First-principles data

Crystal & Space group & Functional & Cohesive energy per atom [eV per atom] \\
\hline
SbSeCl & C2/m, monoclinic & AFQMC & 2.847 \\
GeO & Pmn2₁, orthorhombic & AFQMC & 4.553 \\
CdGa₂O₄ & P4̄2m, tetragonal & AFQMC & 4.343 \\
ZnSiO₃ & Amm2, orthorhombic & AFQMC & 5.307 \\
RbBiSTe & R3m, rhombohedral & AFQMC & 3.000 \\
BaHSCl & P6₃mc, hexagonal & AFQMC & 3.904 \\
TlPS₂Se₂ & C2, monoclinic & AFQMC & 3.027 \\